crystal  system  theory  remark  ionization energy [eV]
Ga2TeS  two-dimensional crystal  PBE+D3(BJ)  doubtful  5.32